We ran r2SCAN-L on LuNi4Au [F-43m] and found that its formation energy from the elements is -0.38 eV atom⁻¹.
When PtAg5 [P-62m] is calculated with hybrid DFT (HSE06) (remark: doubtful: it includes the strain energy of another functional's geometry), the formation energy from the elements is -0.01 eV atom⁻¹.
We ran MACE-MPA-0 (machine-learned potential) on NbIr3Si4 [R3] and found that its formation energy from the elements is -0.57 eV atom⁻¹.
We ran mBEEF on Mg2Sc6C [Fm-3m] and found that its formation energy from the elements is -0.23 eV atom⁻¹.
When LaYCu2O2Te2 [P4mm] is calculated with hybrid DFT (HSE06), the formation energy from the elements is -2.04 eV atom⁻¹.
We ran RPA@r2SCAN on TaV2 Laves phase [Fd-3m] and found that its formation energy from the elements is -0.10 eV atom⁻¹.
We ran DFT-PBEsol on shirokshinite (K0.5Na0.5MgSi2O5F) and found that its formation energy from the elements is -2.89 eV atom⁻¹.
We ran DFT (r2SCAN) on YHf2Rh3 [P4/mmm] and found that its formation energy from the elements is -0.92 eV atom⁻¹.
We ran DFT (LDA) on TaMoPd10 [C2/m] (remark: doubtful: it includes the strain energy of another functional's geometry) and found that its formation energy from the elements is -0.25 eV atom⁻¹.
We ran MS0 on CaHgO2 [P6_3/mmc] and found that its formation energy from the elements is -1.91 eV atom⁻¹.
We ran RPA@PBEsol on MnFeIn2 [Fm-3m] (remark: doubtful: it includes the strain energy of another functional's geometry) and found that its formation energy from the elements is 0.16 eV atom⁻¹.
When Ti4RuAlC2 [P-6m2] is calculated with DFT (r2SCAN), the formation energy from the elements is -0.75 eV atom⁻¹.
When Ti3VC2Sn2 [P3m1] is calculated with PET-OMAD-S (machine-learned potential), the formation energy from the elements is -0.73 eV atom⁻¹.
When LiInS2 [P-3m1] is calculated with hybrid DFT (HSE06), the formation energy from the elements is -0.97 eV atom⁻¹.
We ran revTPSS on Co2Si3 [P-3m1] and found that its formation energy from the elements is -0.58 eV atom⁻¹.
We ran SevenNet-0 (machine-learned potential) on TiRh2 [P6_3/mmc] and found that its formation energy from the elements is -0.73 eV atom⁻¹.
When In2Ga2AlP5 [Imm2] is calculated with DFT-PBEsol, the formation energy from the elements is -0.34 eV atom⁻¹.
When ordered BeSn0.5Ge0.5P2 [I-4] is calculated with PET-OMat-S+D3(BJ) (machine-learned potential), the formation energy from the elements is -0.25 eV atom⁻¹.
When Zn2SnTe2Se2 [P2] is calculated with OFR2, the formation energy from the elements is -0.43 eV atom⁻¹.
When Pb2SnMgSe4 [Pm] is calculated with vdW-DF, the formation energy from the elements is -0.69 eV atom⁻¹.
When Ge6S2Se3Te [C2/m] is calculated with DFT (r2SCAN) (remark: doubtful: it includes the strain energy of another functional's geometry), the formation energy from the elements is -0.11 eV atom⁻¹.
We ran WC on Cs2CoF6 [Fm-3m] (remark: doubtful: it includes the strain energy of another functional's geometry) and found that its formation energy from the elements is -2.44 eV atom⁻¹.
We ran DFT-PBEsol on NaSrZnBi [F-43m] and found that its formation energy from the elements is -0.40 eV atom⁻¹.
We ran DFT-PBEsol on KRhO2 [P63/mmc] and found that its formation energy from the elements is -1.09 eV atom⁻¹.